Calculated properties

Compound & Symmetry & Case & Functional & Volume of the crystal at 1110 K, by ab initio dynamics [Å³ per atom] \\
\hline
NdTiBi$_3$ & Pbcm & temperature: 1110, phases: both & r2SCAN+rVV10 & 29.23 \\